Calculated properties

1. bixbyite In₂O₃ in No. 206, phosphorus substituting for oxygen, charge +1, P relaxed off the site: hybrid DFT (HSE06) P–In distance (4th nearest In among the neighbors of P and of its original site) 3.28 Å, stretching constant k(P–In) for the 4th nearest In among atoms neighboring P or its starting site 0.5 eV/Å²